| Formula | Symmetry | System | Theory | Remark | Result | lab value |
|---|---|---|---|---|---|---|
| ZnCdMg₂O₄ | R3m, #160 | [0001] axis strained uniaxially by +2% | MACE-MPA-0 (machine-learned potential) | - | energy relative to the unstrained cell 3.102 meV/atom; uniaxial stress, positive in tension 4.681 GPa | - |
| Zn₂AgLa | R-3m, #166 | - | DFT-HSE06 | - | density of states within about 0.2 eV of the Fermi level 0.748 states/eV per atom; mean Fermi velocity 5.115 10⁵ m/s | - |
| Zn₃MgSe₂Te₂ | P3m1, #156 | (0001) biaxial strain, ε = -3.6% | r2SCAN+D3(BJ) | - | energy relative to the unstrained cell 23.54 meV/atom; mean in-plane stress, positive in tension -4.204 GPa | - |
| ZrHf₃S₂ | P-3m1, #164 | - | PET-OMat-S (machine-learned potential) | - | formation energy -1.03 eV per atom | - |
| PtRu₃ | Pm-3m, #221 | - | DFT-PBEsol | - | bulk modulus 336 GPa | - |
| Al₂GaNiRh₂Ti₃ | Amm2, #38 | - | DFT-HSE06 | - | formation energy -0.86 eV per atom | - |
| GaPt₃ | Pm-3m, #221 | cell parameters taken from Pt₃Sn | DFT-PBEsol | without LO-TO splitting | highest zone-center phonon frequency 154 cm⁻¹ | - |
| ZnCd₃Se₃Te | Cm, #8 | at a pressure of 4.5 GPa | Stillinger-Weber (force field) | - | lowest optical phonon at the zone centre (negative if imaginary) 65.83 cm⁻¹ | - |
| Ga₃AgBa | I4mm, #107 | - | DFT-PBEsol | doubtful | Drude plasma energy (along c) 4.464 eV | - |
| TiAu2 | I4/mmm | +2.4% uniaxial strain along [100] | DFT-r2SCAN | - | lattice constant c 8.576 Å; density 14.51 g/cm³; mean distance to the nearest neighbour 2.809 Å; shortest distance from Au to its first shell of neighbours 2.809 Å; longest distance from Au to its first shell of neighbours 2.878 Å; mean transverse strain -1.230 % | unstrained TiAu2 (I4/mmm): c = 8.538 Å |
| ZnCd₂O₃ | Cc, #9 | - | DFT-PBEsol | without LO-TO splitting | highest zone-center phonon frequency 504 cm⁻¹ | - |
| chromium(II) oxide (CrO) | P4₂/mmc, #131 | - | LDA+U | not the ground state | density of states within about 0.2 eV of the Fermi level 0.156 states/eV per atom; mean Fermi velocity 3.054 10⁵ m/s; spin polarisation near the Fermi level 57.81 %; largest spin moment on one atom 3.167 μB | - |
| HfZrPtS6 | P3m1 | +2.25% biaxial strain in the (0001) plane | r2SCAN+D3(BJ) | - | strain normal to the (0001) plane -1.546 % | - |
| Sr₂LiNSe | P4/mmm, #123 | - | DFT-r2SCAN | - | lattice constant a 5.185 Å; lattice constant c 4.047 Å; density 4.199 g/cm³; mean distance to the nearest neighbour 2.504 Å | - |
| Zn₅CdTe₆ | R3m, #160 | - | DFT (LDA) | doubtful: it includes the strain energy of another functional's geometry | formation energy -0.24 eV per atom | - |
| MgLu3O | Pm-3m | +1% biaxial strain in the (111) plane | PET-OMAD-S (machine-learned potential) | - | volume 20.3 Å³ per atom | - |
| InAu₂Mg₄ | R-3m, #166 | - | DFT-PBEsol | without LO-TO splitting | highest zone-center phonon frequency 273 cm⁻¹ | - |
| Sn₂Si₇C | R3m, #160 | (0001) biaxial strain, ε = -0.75% | DFT-PBEsol | - | density of states within about 0.2 eV of the Fermi level 0.122 states/eV per atom; energy relative to the unstrained cell 1.120 meV/atom; mean in-plane stress, positive in tension -1.245 GPa | - |
| InAlSi₂S₆ | Cm, #8 | [100] axis strained uniaxially by +2.4% | r2SCAN+rVV10 | - | computed band gap 1.39 eV | - |
| AlGa₃Ca | I4mm, #107 | - | DFT-HSE06 | - | density of states within about 0.2 eV of the Fermi level 0.170 states/eV per atom | - |
| GeSb₃ | R-3m, #166 | - | optB86b-vdW | - | formation energy 0.07 eV per atom | - |
| Co₅Rh₄Ru | P4/mmm, #123 | - | DFT-PBEsol | doubtful: it relaxed to a cell whose proportions differ from the given one's by over 8% | volume 12.3 Å³ per atom | - |
| orthorhombic copper germanide | - | - | PET-OMat-S (machine-learned potential) | - | volume 12.7 Å³ per atom | - |
| 1:2 ordered perovskite barium calcium tantalate | - | - | DFT-PBEsol | - | volume 14.5 Å³ per atom | - |
| Cu₂BaSi | P6₃/mmc, #194 | - | DFT-r2SCAN | - | density 5.720 g/cm³; mean distance to the nearest neighbour 2.605 Å; lattice constant a 4.169 Å; lattice constant c 11.28 Å; mean distance from the Ba site to its 14 nearest neighbours 3.526 Å | - |
| Hg₃SSe₂ | P3m1, #156 | uniaxially strained by -2.4% along [11-20], zero transverse strain | PET-MAD-S 1.6 (machine-learned potential) | - | energy relative to the unstrained cell 3.542 meV/atom; uniaxial stress, positive in tension -1.640 GPa | - |
| NbTa₃CN₃ | Pm, #6 | - | DFT-PBEsol | without LO-TO splitting | highest zone-center phonon frequency 693 cm⁻¹ | - |
| YAlC | Cmcm | - | DFT-HSE06 | - | volume 16.3 Å³ per atom | - |
| SnPb₅Te₆ | C2/m, #12 | - | SCAN+rVV10 | - | formation energy -0.34 eV per atom | - |
| sodium hexafluorotantalate (NaTaF₆) | Fm-3m, #225 | - | DFT-PBEsol | doubtful | hole mass (harmonic mean over directions) 5.620 m_e | - |
| PtTiSSe₃ | Pm, #6 | - | r2SCAN+rVV10 | - | computed smallest direct gap 0.604 eV | - |
| Pd4Se | P-421c | - | DFT-r2SCAN | without LO-TO splitting | highest zone-center phonon frequency 218 cm⁻¹ | - |